crystal  space group  method  result
Li3InTe2I2  R-3m  HSE06  computed band gap 0.76 eV
Zr2NiAs2  P-6m2  PBEsol  computed band gap 0.00 eV
Sr2BiNbO6  P2_1/c  DD-r2SCANH with spin-orbit coupling  difference between the lowest direct and fundamental band gaps (E_dir − Eg) in DD-r2SCANH 0.08 eV
RbCdIn7  P4/mmm  r2SCAN+rVV10  mean absorption cross section per unit volume of a small sphere in water at wavelengths from 700 to 1350 nm 2.1 μm² per μm³; mean absorption cross section per unit volume of a small sphere in water at wavelengths from 400 to 700 nm 10.1 μm² per μm³